ZrNiAl (P63/mmc) by EAM (force field) → bulk modulus 117 GPa
HfCu3Se2S2 (Cmm2, #35) by PBEsol → bulk modulus 37 GPa
CsKLi4AsP (Pmm2, #25) by PBEsol+D3(BJ) → bulk modulus 25 GPa
IrCo7 (Fm-3m, #225) by HSE06 → bulk modulus 167 GPa
Ni6SbAs (Cmmm, #65) by PBEsol → bulk modulus 198 GPa
BeMg3S4 (P-43m, #215) by PET-OMat-S+D3(BJ) (machine-learned potential) → bulk modulus 68 GPa
HgZnCd2SSe3 (Cm, #8) by PBEsol → bulk modulus 57 GPa
BaAu2ZnGa (I-4m2, #119) by PBEsol → bulk modulus 70 GPa
Sc2GaAl2N5 (R-3m) by PET-MAD-S 1.6 (machine-learned potential) → bulk modulus 232 GPa
TaNbVW (F-43m) by PBEsol → bulk modulus 223 GPa
Ni4Cu3 (R3, #146) by SevenNet-0 (machine-learned potential) → bulk modulus 186 GPa
SnGe2SiO8 (Cmmm, #65) by r2SCAN → bulk modulus 250 GPa
Ba2Rh4Ga2AsP (Amm2, #38) by HSE06 → bulk modulus 70 GPa
FrKBr2 (R-3m) by PET-MAD-S 1.6 (machine-learned potential) → bulk modulus 12 GPa
VMn2 (I4/mmm) by BEEF-vdW → bulk modulus 248 GPa
Au2HgSiSSe3 (Cm) by PET-MAD-S 1.6 (machine-learned potential) → bulk modulus 23 GPa